Computed values

reaction AlI$_3$* → AlI$_2$* + I* on Al-terminated Al$_3$Ti(110) precovered with 3.6 N(CH$_3$)$_2$ per nm², 1.4 nm² of surface per periodic cell / harmonic transition-state theory on RPBE//rev-vdW-DF2 (remark: the layer rearranges into a higher form than its reference, and a lower one may exist; the barrier may be too high, as the path starts above the reactants' lowest state; the saddle has no imaginary mode on a rigid slab; may be too fast, as any rise to the separated fragments isn't counted; the reactant is unbound in this method, so this means little) / log₁₀ of the forward rate constant k$_f$ (s⁻¹) at 200 °C: 1.1 / log₁₀ of the forward rate constant k$_f$ (s⁻¹) at 300 °C: 3.0 / log₁₀ of the forward rate constant k$_f$ (s⁻¹) at 400 °C: 4.3
fluorinated anatase TiO$_2$(101) (5.2 nm⁻² terminal F, 5.2 nm⁻² bridging F) after O→F exchange of 0.9 O nm⁻², 2 F per O, reaction O(surface) + 2 HF(g) → 2 F(surface) + H2O(g), simulation cell with a 1.16 nm² cross-section parallel to the surface / RPBE//r2SCAN+rVV10 (remark: not checked against measurements; a rebuilt layer, which a real surface needn't reach) / mean reaction energy between zero coverage and this coverage: -0.33 eV
single Ta adatom at a close-packed step of fcc Co(100) / transition-state theory on r2SCAN+rVV10 with RPBE's prefactor (remark: this method missed its lab check on barriers; the adatom is metastable, as it's lower once it enters or rearranges the surface) / adatom jump rate per path on the terrace at 25 °C: 460 s⁻¹ / adatom jump rate per path on the terrace at 100 °C: 38000 s⁻¹ / adatom jump rate per path on the terrace at 250 °C: 5.8e+06 s⁻¹ / adatom jump rate per path on the terrace at 400 °C: 9.5e+07 s⁻¹
monolayer MoS2, with one top S in 16 missing, etch step CH3Cl(g) → CH3 (near the surface, with no covalent bond to it) + Cl (on 3 Mo) (CH3Cl breaking its C-Cl bond), 1.40 nm² cell / HSE06-D3(BJ)//r2SCAN+rVV10 (remark: not checked against measurements) / initial-state adsorption energy E$_{ad}$ (negative for binding): -0.37 eV / ΔE (separated reactants → product): 0.05 eV / energy change for the same dissociation from isolated reactants to the lowest-energy product found, in any bonding arrangement: -0.51 eV
ordered Hf$_{0.5}$Zr$_{0.5}$O$_2$ [P-1], Ag replacing Hf, alloy with ordered site occupancies / r2SCAN / nearest-neighbour Ag–O distance, charge state +1: 1.98 Å / Ag off-site displacement, q = +1: 0.62 Å / nearest-neighbour Ag–O distance, charge state -3: 2.25 Å / Ag off-site displacement, q = -3: 0.11 Å
amorphous In-Ga-Zn-O (In:Ga:Zn = 1:3:2), O atom (of those within 4 Å) whose 1s level changes most at an O vacancy holding two H (charge 0) / HSE06 ΔSCF on r2SCAN geometries (remark: not checked against measurements; a learned potential made the glass; some sites aren't minima in HSE06; some sites include a lasting rearrangement of the glass) / mean O 1s core-level binding-energy shift over 8 sites (relative to the O mean in the defect-free film): -0.28 eV / XPS binding-energy shift of O 1s from the oxygen average in the defect-free film (lowest value among 8 sites): -1.18 eV / O 1s BE shift vs. the defect-free film's O mean (highest of 8 sites): 0.42 eV / dispersion (1 s.d.) of oxygen 1s core-level shifts among 8 sites: 0.45 eV
ordered AlSb$_{0.125}$As$_{0.875}$ [F-43m], interstitial Mo, alloy with ordered site occupancies / r2SCAN with HSE06 band edges (remark: a lower state may be missing; less sure for a partly filled d or f shell) / ε(+/0) − E$_v$: 0.97 eV / donor ionization energy (+/0): 0.69 eV
4H-silicon carbide, Ta replacing C, 4H polytype, C k site, charge state +3, off-site Ta resembling an interstitial-vacancy pair, free-carrier scattering neglected, directionally averaged / PBEsol (partly with r2SCAN force constants) + T-matrix and Boltzmann transport (remark: the same calculation in r2SCAN missed its lab check on dopants that give free carriers; the defect's scattering is probably a little low; from a small supercell, whose images affect the defect strongly) / threshold defect concentration (10% decrease in lattice thermal conductivity κ$_{lat}$, 300 K): 5.6e+17 cm⁻³ / threshold defect concentration (50% decrease in lattice thermal conductivity κ$_{lat}$, 300 K): 1.2e+19 cm⁻³
α-AlF3(11-20), reaction Al* + 3 F* + 3 HCOOH(g) → Al vacancy + Al(HCOO)3(g) + 3 HF(g) at a top Al atom (originally bonded to 5 F), 1.39 nm² cell / ωB97M-V//r2SCAN+rVV10 (remark: r2SCAN+rVV10 missed its lab check on which materials etch) / ΔE$_{overall}$ per atom removed: 3.87 eV
interstitial H in amorphous In2O3 (in cells of 150 atoms), charge -1, hydroxyl O bonded to In at 2.18 and 2.20 Å, next O at 1.68 Å from H / r2SCAN (remark: a learned potential made the glass; this method's wavenumbers just missed their lab check) / harmonic wavenumber of the O–H stretching mode: 3196 cm^-1 / O-H bond length: 0.989 Å / Bader charge of H: 0.60 e
oxidation of the Si-Si bond in the SiGe cluster model Si(OH)$_3$-Si(GeH$_3$)$_3$ by aqueous H$_2$O$_2$, multistep oxidation in 1 M etchant with 3 extra explicit solvent waters / ωB97M-V/C-PCM//B3LYP-D4 (remark: this method missed its lab check; the change with temperature is unreliable) / log10 of the pseudo-first-order Eyring rate constant per bond in s⁻¹ at 80 °C and 1 mol/L etchant: -4.7
zinc-blende InP [F-43m], In on P's site, in its lowest form at each charge / r2SCAN / isotropic elastic dipole in charge state +1 with the Fermi level at the VBM (positive for lattice expansion): 8.6 eV
bare Rh(111), Cl atom (in Cl2Si; bonded to Si, and to Rh of the surface) of reacted SiHCl3 (split into Cl2Si (on Rh), H (on Rh) and Cl (on Rh)), coverage 1.01 per nm² / PBEsol ΔSCF on r2SCAN+rVV10 geometries (remark: its lab check passed, but had no case like this; other products may be lower) / Cl 2p3/2 core-level binding energy relative to E$_F$ (calibrated against one experimental peak): 198.80 eV
Ge(100)-(2×1):H with one H per dimer atom, etch step (*Ge)Ge(OH)3 + HF(g) → *GeH + GeF(OH)3(g) (HF breaking the last Ge-Ge back bond; once the site has reacted with 2 H2O), computational cell spanning 1.28 nm² in the surface plane / HSE06-D3(BJ)//r2SCAN+rVV10 (remark: r2SCAN+rVV10 missed its lab check on barriers; may include the relief of strain in an etched pit) / reverse barrier from the adsorbed products: 1.88 eV
Ge dangling bond back-bonded to two Ge and one O near the GeO$_2$/Ge(001) interface, 0.9 Å into the Ge from interface 1, total charge 0, reaction: Ge-F + H2O → Ge-OH + HF / HISS + transition-state theory with a kT/h prefactor (remark: one path at one site in one model; more than one step, with one saddle converged; not checked against measurements) / lg(k$_f$/s⁻¹), ZPE-corrected, at 125 °C: 2.6 / lg(k$_f$/s⁻¹), ZPE-corrected, at 400 °C: 7.0 / log10 of the ZPE-corrected reverse rate constant in s⁻¹ at 125 °C: 3.9 / log10 of the ZPE-corrected reverse rate constant in s⁻¹ at 400 °C: 7.8
bare Al(111) surface, Si atom (in SiH2; bonded to 2 H, and to 3 Al of the surface) of the adsorbed product of the step SiH2Cl* → SiH2* + Cl* (earlier: SiH2Cl2 dissociates at its bond to Cl), adsorbed at an areal density of 0.91/nm² / r2SCAN ΔSCF on r2SCAN+rVV10 geometries (remark: not checked against measurements; the product may have lower forms) / work-function-corrected Si 2p3/2 BE shift (adsorbate-free surface Φ added) relative to Si coordinated by 2 H and 2 Cl in gas-phase SiH$_2$Cl$_2$: -5.54 eV / Si 2p3/2 initial-state CLS (vs. Si bonded to 2 H and 2 Cl in gas-phase SiH$_2$Cl$_2$, adsorbate-free surface work function added): -1.78 eV / final-state (screening) part of the Si 2p3/2 shift (relative to Si bonded to 2 H and 2 Cl in gaseous SiH2Cl2, after adding the adsorbate-free surface's work function): -3.76 eV
amorphous ZnSnO3, reaction Sn-O + NH3 → Sn-NH2 + H-O of one molecule with one Sn-O bond, at one 1.96 Å bond picked for a low transition state, with the attacked Sn bonded to 5 O, and the leaving O to 1 Sn and 2 Zn at angles of 110° and 112° to the bond / PBE0-D3(BJ) on r2SCAN+rVV10 geometries (remark: the same calculation in r2SCAN+rVV10 missed its lab check on reaction energies; a learned potential made the glass; other bonds change too; the search is unsure in glasses with a metal; the attacked bond doesn't fully break; includes a lasting rearrangement of the glass) / E(product) − E(empty glass) − E(free molecule): 0.37 eV
wurtzite GaN [P63mc], Pt on Ga's site, charge -1, 2 unpaired electrons / r2SCAN / smallest eigenvalue of the on-site force-constant matrix of Pt: 7.3 eV/Å² / intermediate principal value of the onsite force-constant tensor Φ$_{ii}$ of the platinum atom: 7.3 eV/Å² / largest eigenvalue of the on-site force-constant matrix of Pt: 13.8 eV/Å²
acid dissociation C$_4$H$_5$O$_5$⁻ ⇌ C$_4$H$_4$O$_5$²⁻ + H⁺ in aqueous solution, ligand, in any protonation state: L-malate / ωB97M-V/SMD//B3LYP-D4 with no outer waters and a literature proton hydration energy (remark: this method missed its lab check; the method's mean absolute error on like measurements is 3.0 log units) / acid dissociation constant (pKa) at 25 °C: 6.6 / standard Gibbs free energy change for the reaction at 25 °C: 37.7 kJ/mol
isolated Ta adatom on Au(111) / r2SCAN+rVV10 (remark: this method missed its lab check on barriers; the adatom is metastable, as it's lower once it enters or rearranges the surface) / E$_d$ (hopping, easiest direction): 0.070 eV / E$_{exch}$, barrier for swapping with a top-layer atom: 0.109 eV
TiO$_2$-terminated (001) surface of tetragonal SrTiO$_3$, bare before adsorbing 14.9 HF per nm², removal of one surface atom as H2O(g), simulation cell with a 1.21 nm² cross-section parallel to the surface / HSE06//r2SCAN+rVV10 (remark: not checked against measurements; a rebuilt layer, which a real surface needn't reach; an upper bound) / E$_{rem}$, lowest value among the sites found, any ligands sourced from the surface: 0.79 eV
vacancy on the O sublattice at the 180° ferroelectric domain wall on (010) in polar orthorhombic (Pca2₁) HfO$_2$, with the tetragonal pattern kept and the polar layers in register, at +1% biaxial strain across the polar axis, charge 0, defect at (0.25, 0.75, 0.25) of the non-polar parent's cell, 3-fold O site, one defect per 53 Å² of wall / HSE06 on r2SCAN+rVV10 geometries (remark: not checked against measurements) / E$_{bind}$ (defect–wall, positive when attractive): 0.074 eV / abs(ΔE) between the two domains: 0.000 eV
Al$_2$O$_3$(s) [R-3c], etch reaction 1/2 Al2O3(s) + 3 HCl(g) + en(g) → AlCl3(en)(g) + 1.5 H2O(g) (en = ethylenediamine) / r2SCAN+rVV10 / ΔE$_{overall}$ per atom removed: -0.53 eV
H_i near the o-HfO$_2$(100)/a-SiO$_2$ interface, d = 6.4 Å from interface 1 into a-SiO$_2$, bonding: 1 O (q = +1), 1 Si (q = -1) / HSE06 (remark: one site in one model; the H stays a proton, with its electrons on the stack's own atoms) / net spin magnetic moment in charge state 0: 1 Bohr magnetons / shortest bond length of the H atom, to O, charge state 0: 0.961 Å / IAO-based partial atomic charge on H at total charge 0: 0.41 e / largest atomic Hirshfeld spin population, on Si, charge state 0: 0.68 Bohr magnetons
2H-WS$_2$ (P63/mmc) substitutionally doped with vanadium to 5.7×10²⁰ cm⁻³ (3.12% of the tungsten sites), layered bulk, neutral dopants in a periodic supercell, undoped r2SCAN+rVV10 lattice parameters, without SOC / LAK on r2SCAN+rVV10 geometries (remark: the same calculation in HSE06 missed its lab check) / optical effective mass of the undoped host at the same hole concentration in the rigid-band approximation: 0.744 m_0 / unscreened intraband plasma energy ħω_p of the dopant-free host with the Fermi level rigidly shifted to the same hole density: 1.03 eV
CH$_3$CHI* on PhEt-covered Ru(0001) (1.3 PhEt nm⁻²), 1.59 nm² cell, PhEt: ethylbenzene / rev-vdW-DF2 (remark: an adsorbed state may be short-lived) / nearest-neighbour H_ads–Ru_surf distance: 1.97 Å / nearest-neighbour I_ads–Ru_surf distance: 2.69 Å / longest C-H bond length in the adsorbate: 1.22 Å / C–C bond length in the adsorbate: 1.44 Å / d(C–I) in the adsorbate: 2.15 Å
Si2N2O [Cmc21], C on N's site, net spin 1 μB at charge 0 and 0 μB at charge -1 / DD-r2SCAN (remark: such values missed their lab check) / emission FWHM at 0 K for electron capture in charge state 0: 0.68 eV / spectral width of the emission at T = 0 K (h⁺ capture, initial q = -1): 0.69 eV
hexagonal molybdenum ditelluride, Pb replacing Mo / r2SCAN+rVV10 (remark: this charge state isn't settled) / nearest-neighbour Pb–Te distance, charge state +2: 2.91 Å / Pb off-site displacement, q = +2: 0.28 Å
hexagonal La$_2$O$_3$(0001) hydroxylated to 10.0 OH groups per nm², band of the symmetric Hf-O stretch of O bonded to Hf and three La (mixed with the La-O stretch of O bonded to Hf and three La; one mode per cell) at the reacting site after the step O-H* + O-HfCl3* → (O)2HfCl2* + HCl (earlier: HfCl4 binds at O-H and loses Cl as HCl), cell covering 1.2 square nanometres / rev-vdW-DF2 (remark: not checked against measurements; one of several forms of this termination; the product may have lower forms) / out-of-plane IR intensity per cell: 75 km/mol
ZrSiO4 [I41/amd], Mo on Si's site, in the growth that favours it most, with chemical potentials relative to the elements of -2.09 eV for Mo and -5.06 eV for Si / r2SCAN with HSE06 band edges (remark: not checked against measurements) / ΔH$_f$ (E$_F$ = E$_{VBM}$ + E$_g$/2): 2.11 eV
ruthenium monosilicide (RuSi) [Pm-3m], Cr diffusing by the vacancy mechanism, Ru-substitutional, in a pair with V_Ru, rich limits at Δμ$_i$ = 0 or zero vacancy formation energy, whichever is reached first, without other compounds / optB86b-vdW on r2SCAN geometries (remark: the same calculation in r2SCAN missed its lab check; may not be converged with the cell's size; an upper bound; sensitive to the numerical settings; diffusion in real samples may be far faster) / Ru-rich activation energy for diffusion via equilibrium vacancies: 4.87 eV / Si-rich activation energy for diffusion via equilibrium vacancies: 4.26 eV
gaseous Sc(NH2)(OEt)2⁺, doublet, cation of: amidodiethoxoscandium / ωB97X-D3(BJ) / distance between the scandium and nitrogen atoms: 2.309 Å / centre-to-ligand Sc–O distance: 1.813 Å / θ(N–Sc–O): 110 ° / ∠O–Sc–O: 123 °